{"compound": "GeI2Sr4Te", "space_group": "P2/m, No. 10", "system": "neutral iodine monovacancy (VI) (site 1 of 2), 32-atom supercell", "method": "r²SCAN", "mean radial shift ⟨Δr⟩ of the defect's first neighbours (negative if inward) [Å]": -0.061, "maximum atomic displacement in the host lattice [Å]": 0.078}